| Crystal | Symmetry | observed | Functional | Result |
|---|---|---|---|---|
| Cd₄Zn₂SeS₃Te₂ | #5 | - | HSE06 | crystal density 5.185 g/cm^3; avg. NN distance rNN 2.533 Å; cell parameter a 5.993 Å; b-axis lattice constant 18.03 Å; c lattice constant 5.992 Å; lattice parameter β (conventional cell) 90.22 ° |
| HfW₂TiO₈ | #44 | - | r2SCAN | crystal density 8.782 g/cm^3; avg. NN distance rNN 1.958 Å; cell parameter a 6.762 Å; b-axis lattice constant 6.788 Å; c lattice constant 5.948 Å; mean distance d_avg of the 6 nearest atoms from the W site 1.984 Å |
| Sn₂Cd₂Se₃Te | #6 | - | PBEsol | crystal density 5.533 g/cm^3; avg. NN distance rNN 2.772 Å; cell parameter a 6.093 Å; b-axis lattice constant 4.868 Å; c lattice constant 8.365 Å; lattice parameter β (conventional cell) 90.03 ° |
| Ca₂PtGaN | #123 | - | r2SCAN | crystal density 6.195 g/cm^3; avg. NN distance rNN 2.404 Å; cell parameter a 4.972 Å; c lattice constant 3.891 Å; mean distance d_avg of the 2 nearest atoms from the Pt site 1.946 Å |
| BaTa2O6 | Pbam | BaTa2O6 (hexagonal, P6/mmm): density = 7.65 g/cm³ (experimental density) | HSE06 | crystal density 7.923 g/cm^3; avg. NN distance rNN 2.011 Å; cell parameter a 6.075 Å; b-axis lattice constant 10.51 Å; c lattice constant 3.908 Å; mean distance d_avg of the 6 nearest atoms from the Ta site 1.990 Å |
| SrAcInO4 | I4mm | - | r2SCAN | crystal density 7.405 g/cm^3; avg. NN distance rNN 2.211 Å; cell parameter a 4.136 Å; c lattice constant 12.94 Å; mean distance d_avg of the 5 nearest atoms from the In site 2.093 Å |
| silver gallium ditelluride (AgGaTe₂) | #122 | density = 6.05 g/cm³ (chalcopyrite, X-ray), a = 6.3 Å (chalcopyrite, 300 K) | r2SCAN | crystal density 5.859 g/cm^3; avg. NN distance rNN 2.679 Å; cell parameter a 6.357 Å; c lattice constant 12.14 Å; mean nearest-neighbour (NN) distance of silver for a coordination number of 4 2.783 Å |
| ScZr₃N | #221 | - | r2SCAN | crystal density 5.799 g/cm^3; avg. NN distance rNN 2.473 Å; cell parameter a 4.567 Å; mean distance d_avg of the 6 nearest atoms from the N site 2.283 Å |
| BiScSb₂S₆ | #160 | - | r²SCAN+D3(BJ) | crystal density 4.780 g/cm^3; avg. NN distance rNN 2.661 Å; cell parameter a 3.870 Å; c lattice constant 55.42 Å; mean distance d_avg of the 6 nearest atoms from the Sc site 2.633 Å |
| Ag2GaAl2 | P2/m | - | r2SCAN | crystal density 6.295 g/cm^3; avg. NN distance rNN 2.698 Å; cell parameter a 4.440 Å; b-axis lattice constant 2.826 Å; c lattice constant 7.176 Å; lattice parameter β (conventional cell) 96.07 ° |
| Al₂B₄AsP₃Sb₂ | #8 | - | HSE06 | crystal density 4.138 g/cm^3; avg. NN distance rNN 2.122 Å; cell parameter a 19.07 Å; b-axis lattice constant 3.616 Å; c lattice constant 6.266 Å; lattice parameter β (conventional cell) 109.2 ° |
| FrRbLuInI6 | F-43m | - | r2SCAN | crystal density 4.573 g/cm^3; avg. NN distance rNN 3.295 Å; cell parameter a 12.55 Å; mean nearest-neighbour (NN) distance of francium for a coordination number of 12 4.439 Å; mean nearest-neighbour (NN) distance of rubidium for a coordination number of 12 4.439 Å |
| TaF4 | Fmmm | - | r²SCAN+rVV10 | crystal density 6.688 g/cm^3; avg. NN distance rNN 1.941 Å; cell parameter a 5.735 Å; b-axis lattice constant 5.738 Å; c lattice constant 7.754 Å; mean distance d_avg of the 6 nearest atoms from the Ta site 1.980 Å |
| Ti₂MoZr₆N₃ | #12 | - | r2SCAN | crystal density 6.408 g/cm^3; avg. NN distance rNN 2.127 Å; cell parameter a 5.235 Å; b-axis lattice constant 10.08 Å; c lattice constant 7.751 Å; lattice parameter β (conventional cell) 98.22 ° |
| BAl₃P₂Sb₂ | #8 | - | r2SCAN | crystal density 3.736 g/cm^3; avg. NN distance rNN 2.311 Å; cell parameter a 13.23 Å; b-axis lattice constant 3.919 Å; c lattice constant 6.913 Å; lattice parameter β (conventional cell) 99.78 ° |
| Li₂MgHgSb₂ | #115 | - | r2SCAN | crystal density 5.426 g/cm^3; avg. NN distance rNN 2.876 Å; cell parameter a 4.716 Å; c lattice constant 6.636 Å; mean distance d_avg of the 8 nearest atoms from the Sb site 2.883 Å |